Computed values

HLE17 gives a nanosheet of CrSCl in P3m1, trigonal (1L nanosheet) an EA of 6.7 eV.
GGA-PBEsol predicts that a (11-20)-oriented surface of BaLaNO in R3m, rhombohedral (t_film = 7.5 Å) has a surface energy γ of 0.8 J/m2.
LDA gives ordered W0.5Mo0.5S0.5Se1.5 in P2_1/m, monoclinic a hole eff. mass (directional harmonic avg.) of 0.941 m_e.
OFR2 gives a Ta-for-Mo substitution (Ta(Mo)) in ordered V3W0.5Mo0.5 in Amm2, orthorhombic (1 in every 4 substituted) (remark: doubtful: it includes the strain energy of another functional's geometry) an energy of substitution of 0.5 eV.